r2SCAN with HSE06 band edges gives VPt3/c-BN(001) (remark: this method failed its lab check) a Schottky barrier Φ_n of 3.31 eV and a Schottky barrier Φ_p of 2.48 eV.
r2SCAN with HSE06 band edges gives MoN/4H-SiC(000-1) (remark: this method failed its lab check) a Schottky barrier Φ_n of 0.11 eV and a Schottky barrier Φ_p of 3.02 eV.
r2SCAN+rVV10 with HSE06 band edges predicts that single-layer MoS2/ZrSiTe (remark: this method failed a lab check: a barrier's change between two contacts, against spectra) has a Schottky barrier Φ_n of 0.786 eV and a Schottky barrier Φ_p of 1.292 eV.
r2SCAN with HSE06 band edges gives WRh3 on ZnO(0001) (remark: this method failed its lab check) a Schottky barrier Φ_n of 0.90 eV and a Schottky barrier Φ_p of 1.60 eV.
r2SCAN+rVV10 with HSE06 band edges predicts that a hexagonal BaAg5(0001) contact on orthorhombic SrCO3(001) (remark: this method failed a lab check: a barrier's change between two metals on one substrate) has a Schottky barrier Φ_n of 1.71 eV and a Schottky barrier Φ_p of 4.69 eV.
r2SCAN+rVV10 with HSE06 band edges gives an orthorhombic MoP2(111) contact on rhombohedral RbLaSe2(0001) (remark: this method failed a lab check: a barrier's change between two metals on one substrate) a Schottky barrier Φ_n of 2.72 eV and a Schottky barrier Φ_p of 0.15 eV.
r2SCAN with HSE06 band edges predicts that RuZn3/CdZnTe2(001) (remark: this method failed its lab check) has a Schottky barrier Φ_n of 0.55 eV and a Schottky barrier Φ_p of 0.93 eV.
r2SCAN with HSE06 band edges predicts that Ni2Si/AlN(000-1) (remark: this method failed its lab check) has a Schottky barrier Φ_n of 2.65 eV and a Schottky barrier Φ_p of 2.96 eV.
r2SCAN+rVV10 with HSE06 band edges predicts that a cubic TaIr3(110) contact on hexagonal AgAlO2(10-10) (remark: this method failed a lab check: a barrier's change between two metals on one substrate) has a Schottky barrier Φ_n of 1.07 eV and a Schottky barrier Φ_p of 1.80 eV.
r2SCAN with HSE06 band edges gives RhGa/c-BN(110) (remark: this method failed its lab check) a Schottky barrier Φ_n of 2.87 eV and a Schottky barrier Φ_p of 2.91 eV.
r2SCAN+rVV10 with HSE06 band edges gives a cubic Rh(110) contact on cubic AlP(110) (remark: this method failed a lab check: a barrier's change between two metals on one substrate) a Schottky barrier Φ_n of 0.82 eV and a Schottky barrier Φ_p of 1.44 eV.
r2SCAN+rVV10 with HSE06 band edges predicts that a cubic CoSi2(111) contact on tetragonal Cu2CdSnTe4(001) (remark: this method failed a lab check: a barrier's change between two metals on one substrate) has a Schottky barrier Φ_n of 0.41 eV and a Schottky barrier Φ_p of 0.11 eV.
r2SCAN+rVV10 with HSE06 band edges gives monolayer SnO on NbSe2 (remark: this method failed a lab check: a barrier's change between two contacts, against spectra) a Schottky barrier Φ_n of 3.026 eV and a Schottky barrier Φ_p of 0.962 eV.
r2SCAN with HSE06 band edges predicts that Cu2Sb/GaAs(001) (remark: this method failed its lab check) has a Schottky barrier Φ_n of 0.75 eV and a Schottky barrier Φ_p of 0.48 eV.
r2SCAN+rVV10 with HSE06 band edges gives Fe(110)/Nb2O5(110) a Schottky barrier Φ_n of 0.49 eV.
r2SCAN with HSE06 band edges gives Y2C/diamond(110) (remark: this method failed its lab check) a Schottky barrier Φ_n of 4.04 eV and a Schottky barrier Φ_p of 1.25 eV.
r2SCAN+rVV10 with HSE06 band edges gives Hf(0001)/baddeleyite-structured HfO2(001) a Schottky barrier Φ_n of 1.15 eV. When Hf on HfO2 is measured, the Schottky barrier for electrons is 2.15 eV (passive film grown on the metal, in electrolyte, internal photoemission).
r2SCAN with HSE06 band edges gives NiSi/Si(110), with Se segregation (remark: this method failed its lab check) a Schottky barrier Φ_n of 0.34 eV and a Schottky barrier Φ_p of 0.78 eV.
r2SCAN+rVV10 with HSE06 band edges predicts that a tetragonal NbRu(101) contact on orthorhombic Sb2S3(100) (remark: this method failed a lab check: a barrier's change between two metals on one substrate) has a Schottky barrier Φ_n of 0.55 eV and a Schottky barrier Φ_p of 1.23 eV.
r2SCAN+rVV10 with HSE06 band edges predicts that a cubic MgCu2(111) contact on trigonal Ba5Ta4O15(0001) (remark: this method failed a lab check: a barrier's change between two metals on one substrate) has a Schottky barrier Φ_n of 0.20 eV and a Schottky barrier Φ_p of 4.15 eV.
r2SCAN with HSE06 band edges gives Sn/AlGaN2(0001) (remark: this method failed its lab check) a Schottky barrier Φ_n of 1.71 eV and a Schottky barrier Φ_p of 2.47 eV.
r2SCAN+rVV10 with HSE06 band edges predicts that a cubic Ac(111) contact on hexagonal CaAgP(10-10) (remark: this method failed a lab check: a barrier's change between two metals on one substrate) has a Schottky barrier Φ_n of 0.03 eV and a Schottky barrier Φ_p of 0.12 eV.
r2SCAN+rVV10 with HSE06 band edges gives I4/m Ti5Te4(100) on I41/amd BaCu2O2(100) (remark: this method failed a lab check: a barrier's change between two metals on one substrate) a Schottky barrier Φ_n of 0.88 eV and a Schottky barrier Φ_p of 1.70 eV.
r2SCAN+rVV10 with HSE06 band edges predicts that a hexagonal LaZn5(10-10) contact on orthorhombic LiC(011) (remark: this method failed a lab check: a barrier's change between two metals on one substrate) has a Schottky barrier Φ_n of 1.17 eV and a Schottky barrier Φ_p of 3.47 eV.
r2SCAN+rVV10 with HSE06 band edges gives a tetragonal TaO2(110) contact on orthorhombic Sr3SiO(010) (remark: this method failed a lab check: a barrier's change between two metals on one substrate) a Schottky barrier Φ_n of 0.77 eV and a Schottky barrier Φ_p of -0.09 eV.
r2SCAN+rVV10 with HSE06 band edges gives single-layer MoS2/RhTe2 (remark: this method failed a lab check: a barrier's change between two contacts, against spectra) a Schottky barrier Φ_n of 0.781 eV and a Schottky barrier Φ_p of 1.297 eV.
r2SCAN with HSE06 band edges gives La3In/CdTe(001) (remark: this method failed its lab check) a Schottky barrier Φ_n of -0.29 eV and a Schottky barrier Φ_p of 1.53 eV.
r2SCAN with HSE06 band edges predicts that MoIr on GaN(10-10) (remark: this method failed its lab check) has a Schottky barrier Φ_n of 1.04 eV and a Schottky barrier Φ_p of 2.11 eV.
r2SCAN with HSE06 band edges predicts that Er3Si5/Si(111), with Ca segregation (remark: this method failed its lab check; 4f levels left out) has a Schottky barrier Φ_n of 0.34 eV and a Schottky barrier Φ_p of 0.78 eV.
r2SCAN with HSE06 band edges gives Lu/CdS(10-10) (remark: this method failed a lab check: a barrier's change between two contacts on one III–V crystal; this method failed a lab check: a barrier's change between two nitrides or other such compounds on Si or Ge) a Schottky barrier Φ_n of -0.15 eV and a Schottky barrier Φ_p of 2.31 eV.
r2SCAN with HSE06 band edges gives NbAu2/AlGaN2(10-10) (remark: this method failed its lab check) a Schottky barrier Φ_n of 1.66 eV and a Schottky barrier Φ_p of 2.52 eV.
r2SCAN+rVV10 with HSE06 band edges predicts that monolayer α-In2Se3 (tetrahedral In down) on Pb(110) (remark: this method failed a lab check: a barrier's change between two contacts, against spectra) has a Schottky barrier Φ_n of 0.17 eV and a Schottky barrier Φ_p of 1.367 eV.